First-principles data

formula; space group; case; method; remark; result
Au5 Mn1; Pmmn, #59; ferromagnetic; r²SCAN-L; -; "mean density of states in a window of roughly ±0.4 eV centred on EF 0.353 states/eV per atom; spin polarization around the Fermi energy -27.14 %; highest spin moment of any atom 4.168 μ_B"
ordered PdNiSn0.5Ge0.5; C2/m, #12; -; HISS; -; mean density of states in a window of roughly ±0.4 eV centred on EF 0.170 states/eV per atom
Fe3PdPtNi7; Pmmm; -; HSE12s; doubtful: the cell isn't fully relaxed; "mean density of states in a window of roughly ±0.4 eV centred on EF 0.282 states/eV per atom; spin polarization around the Fermi energy -23.81 %; highest spin moment of any atom 3.642 μ_B"
Ag2 Fe1 O4 Zn1; P2/m, #10; ferromagnetic alignment; AM05; -; "mean density of states in a window of roughly ±0.4 eV centred on EF 0.411 states/eV per atom; spin polarization around the Fermi energy -79.95 %; highest spin moment of any atom 1.652 μ_B"